Crystal, Symmetry, Case, Theory, Remark, Result
cesium hexachlorotitanate(III), "C2/c, monoclinic", "(100) face, a half-occupied layer of TiCl2 termination above Cl, from the bulk band edges", r2SCAN+U+rVV10, -, ionisation energy 5.02 eV
Cs2SnI6, Fm-3m, "(111) surface, ending in CsI3 over Sn, from the bulk band edges", HSE, -, electron affinity χ 5.40 eV
Pt7Zn12(100), "Pbam, orthorhombic", Zn termination above 2 Zn, r²SCAN, -, work function φ 4.23 eV
bixbyite indium(III) oxide, "Ia-3, cubic", Mg(In)-Al(In) pair, PBE0, the host may rearrange around Al_In–Mg_In(+1), ε(+/0) − Ev 0.83 eV
Ge2SeS, P21/m, "(001) surface, ending in Ge over S, from the bulk band edges", HSE, -, electron affinity χ 3.47 eV
Sr2Bi2O7, "Imma, orthorhombic", "Cr(Bi), 4b site (0, 0, 0.5)", HSE, further charges may be stable, ε(+/0) − Ev 0.84 eV; Ec − ε(+/0) 0.83 eV
Mg3ZnSe4, "P-43m, cubic", "H(i), in the growth regime where the defect forms most readily", r2SCAN+rVV10 with HSE06 band edges, -, formation energy ΔEf with the Fermi level at the center of the bandgap 1.84 eV
hexagonal lithium phosphide, -, "Li(i), in the growth regime where the defect forms most readily", r2SCAN with HSE06 band edges, -, formation energy at the VBM for charge state +1 -0.87 eV; formation energy at the VBM for charge state 0 0.40 eV
Mg2ZnP2, "P3m1, trigonal", "V(Mg), 1b site at fractional coordinates 1/3, 2/3, 0.36, optimal growth conditions for forming this defect", r2SCAN with HSE06 band edges, further charges may be stable, formation energy ΔEf with the Fermi level at the center of the bandgap 0.56 eV
Ca4Al2Si2O11, C2, P on Si's site, HSE, -, ε(+/-) − Ev 4.88 eV; Ec − ε(+/-) 1.69 eV; ε(-/3-) − Ev 5.25 eV; Ec − ε(-/3-) 1.32 eV
β-molybdenum monoboride(010), -, B termination above Mo, r²SCAN, -, outward displacement of the outermost B atoms relative to the slab centre -0.27 Å
HgZn2S3, Fdd2, "V on Zn's site, site 8a at 0 0 1.0", HSE, -, ε(+/0) − Ev 1.70 eV; Ec − ε(+/0) 0.40 eV